Computed values

1. ordered Ge0.25Si0.75 in Pmn21, #31: PBE calculated Eg (direct) 0.630 eV